DFT results

alpha-Al2O3 (space group R-3c), native Al interstitial, charge +2, spin 1/2, about C3 symmetry, nucleus: Al with 3 O at 1.77 Å and 1 Al at 2.25 Å, with the most spin by PBEsol on HSE06 geometries (remark: this charge is never the stable one; the isotropic part lacks core polarization) → isotropic ²⁷Al hyperfine coupling a 1233 MHz, axial ²⁷Al hyperfine coupling b (A∥ = a + 2b) 41.8 MHz